First-principles data

formula & symmetry & case & theory & remark & result \\
\hline
hydroxylated (010) surface of β-Ga$_2$O$_3$ with terminal and bridging OH densities of 5.8 and 5.8 nm⁻², respectively & - & reaction O-H* + GaMe3 → O-GaMe2* + CH4 (first ligand exchange), surface supercell of 1.37 nm² & r2SCAN+rVV10 & - & new Ga-O bond length in the product 1.93 Å \\
Al & Fm$\bar{3}$m, cubic & free-standing wire, 0.95 nm across and running along [111],, 31 atoms per unit cell & r2SCAN & not checked against measurements & energy ΔE above the bulk crystalline phase (T = 0 K) 0.494 eV atom⁻¹; effective surface energy γ$_{eff}$ at 0 K (excess energy per nominal area) 1.19 J/m² \\
aqueous cleavage of the Si-O bond of SiF3-OSi(OH)3 (a cluster model of SiO2) by water (helped by NH4⁺) & - & microsolvated by 3 extra waters, 1 mol/L etchant, associative route & r2SCAN-D4/SMD//B3LYP-D4 & this method missed its lab check & Gibbs free energy of activation ΔG‡ at 25 °C for the greatest climb from the reactants or any previously reached minimum 34.2 kJ mol⁻¹; log₁₀(k$_{TST}$/s⁻¹) per bond (25 °C, [etchant] = 1 M) 6.8 \\
amorphous In-Ga-Zn-O (In:Ga:Zn = 5:1:3) & - & In atom (bonded to 6 O at 2.13 to 2.39 Å), undefected host, quenched structure no. 2 & HSE06 on r2SCAN geometries & such values missed their lab check, which had only other elements; a learned potential made the glass & C_Q(¹¹⁵In) -147 MHz \\
wet-etch step in which HF and H$_3$O⁺ in water jointly break the Sn-O bond of the SnO$_2$ cluster model Sn(OH)$_3$-OSn(OH)$_3$ & - & 3 extra explicit H2O, [preassociated etchant] = 1 M, via initial coordination of the entering group to the metal & ωB97M-V/SMD//B3LYP-D4 & this method missed its lab check; includes the metal's uptake of water; the metal may hold too few waters; forms with a further bridge, which can be much lower, were left out & electronic energy of the entrance-channel complex relative to the separated-reactant asymptote -185.2 kJ mol⁻¹; electronic energy of TS1 (Sn–F bond formation) relative to the isolated reactants -170.4 kJ mol⁻¹; relative electronic energy of the intermediate with the bond uncleaved and a new ligand other than water at the metal center (separated reactants = 0) -244.2 kJ mol⁻¹; electronic energy of TS2 (Sn-O bond cleavage) relative to the separated reactants -188.2 kJ mol⁻¹; electronic energy of the product complex relative to the isolated reactants -199.6 kJ mol⁻¹ \\
process HF + GeH$_3$(GeH$_3$) → GeH$_3$F + GeH$_4$ in the aqueous phase & - & 1 molar in pure water, molecules treated as undissociated, explicit solvent omitted & r2SCAN-D4/SMD//B3LYP-D4 & checked against only a few measurements; the continuum hydrates HF too weakly & Δ$_r$G(25 °C) -25.4 kJ mol⁻¹ \\
a-InGaZnO$_4$ (low density, 4.75 g/cc) & - & O atom (bonded to 2 In and 2 Zn at 2.02 to 2.20 Å), undefected host, quenched structure no. 7 & r2SCAN with semicore states & such values missed their lab check; a learned potential made the glass & ¹⁷O NMR quadrupolar coupling parameter C_Q 2.14 MHz \\
gaseous Fe(CO)2 & - & name: dicarbonyliron & r2SCAN-D4//ωB97X-D3(BJ) & not checked against measurements; the double hybrid and the other functionals disagree; a ground state's spin is unsure & AEA 1.23 eV \\
bare ($\bar{1}$11) surface of monoclinic ZrO$_2$ & - & C atom (bonded to 3 H and C; one of 4 alike) of intact adsorbed Hf(NEtMe)4, 0.75 nm⁻² coverage & r2SCAN+rVV10 & - & bond distance R(C–H) 1.09 Å; C-C bond distance 1.53 Å; vertical offset Δz from the highest non-H atom of the pre-adsorption surface 5.0 Å \\
Si2Cl6 adsorbed on Si-terminated HfSi(210) (axes b < c < a) & - & - & rev-vdW-DF2 & a pose with a barely broken bond is lower; some starts fell apart, so it may be short-lived & closest Cl(ads)–Hf(surf) contact 2.64 Å; shortest bond from adsorbate Si to surface Si 2.38 Å; d$_{max}$(Cl-Si) within the adsorbate 2.36 Å; adsorbate Si–Si bond length 2.54 Å \\
the reaction SiBr3* → SiBr2* + Br* on Mo(110) & - & - & harmonic transition-state theory on r2SCAN+rVV10//rev-vdW-DF2 & the same calculation in rev-vdW-DF2 missed its lab check on barriers; the saddle is mainly another motion than the bond's breaking; further bonds break past the saddle & log10(k$_f$/s⁻¹) at 200 °C 11.7; log10(k$_f$/s⁻¹) at 300 °C 11.8; log10(k$_f$/s⁻¹) at 400 °C 11.9; log₁₀(k_−1/s⁻¹), reverse step, per site with θ = 1 for each reacting adsorbate, T = 300 °C -7.4 \\
(001) superlattice composed of the perovskites SrTiO$_3$ and LaAlO$_3$ & - & repeating sequence of 1 then 1 cation planes, unstressed cell & PBEsol & not checked against measurements & formation energy relative to 0.5 perovskite SrTiO$_3$ + 0.5 perovskite LaAlO$_3$ 26.4 meV per formula unit \\
CpAl(CH$_3$CH(CH$_2$)CH$_3$)(ads) → Al(CH$_3$CH(CH$_2$)CH$_3$)(ads) + Cp(ads) on the Al/Rh-terminated (110) surface of RhAl & - & - & harmonic transition-state theory on optB88-vdW//rev-vdW-DF2 & the same calculation in rev-vdW-DF2 missed its lab check on barriers & log10(k$_f$/s⁻¹) at 200 °C 11.3; log10(k$_f$/s⁻¹) at 300 °C 11.7; log10(k$_f$/s⁻¹) at 400 °C 12.0; log₁₀(k_−1/s⁻¹), reverse step, per site with θ = 1 for each reacting adsorbate, T = 300 °C 9.5 \\
gas-phase dissociative electron attachment e⁻ + SbH2(OEt) → SbH(OEt)⁻ + H & - & - & CCSD(T)//ωB97X-D3(BJ) & not checked against measurements & thermochemical threshold at 0 K 1.48 eV \\
Si(100)-(2×1), with one OH and one H on each dimer, and every OH on the same side of the row & - & N atom (in a molecule with no bond to the surface; bonded to 2 H and C; accepting an H bond from O, donating an H bond to O) of intact adsorbed aniline, coverage 0.85 per nm² & HSE06 ΔSCF on r2SCAN+rVV10 geometries & not checked against measurements & N 1s binding energy minus that of N bonded to 2 H and C in gas-phase aniline -0.90 eV \\
second transition state in the aqueous cleavage of the Si-N bond of Si(NH2)F2-NH2 (a cluster model of silicon nitride) by F⁻ & - & 3 further explicit waters, etchant at 1 mol/L, associative path; at this point: 2 H transfers & ωB97M-V/SMD//B3LYP-D4 & - & Si–N(leaving group) Wiberg bond index 0.74; IAO partial charge of the central Si 1.88 e; intrinsic atomic orbital (IAO) charge of the departing nitrogen -1.03 e \\